DFT results

* reduced-density amorphous InGaZnO4 (ρ = 4.75 g cm⁻³), Ga atom (bonded to 4 O; 3.04 Å from the defect) at interstitial H (charge -1; as H on metal; nearest metals In at 1.8 Å, Ga at 3.0 Å, Ga at 3.0 Å, In at 3.0 Å and Zn at 3.1 Å): r2SCAN meta-GGA (remark: not checked against measurements; a learned potential made the glass; usually not the lowest form at this charge; without the cell's charged background, about 0.2 eV higher per unit of positive charge; with the core hole its sign may differ) initial-state Ga 1s binding-energy shift (relative to its element's mean in the defect-free film) 0.40 eV, initial-state Ga 1s binding-energy shift (relative to the same atom without the defect) -0.15 eV